{"compound": "interstitial O near the interface of SiO2 on Si(111)", "system": "2.9 Å into the amorphous SiO2 from interface 1, bonded to 1 O + 1 Si at charge 0, bonded to 2 Si at charge -2", "method": "HISS", "remark": "one site in one model; includes a wider rearrangement of the stack; the same calculation in HSE06 missed its lab check", "0/-2 CTL with respect to the VBM of Si [eV]": 0.35}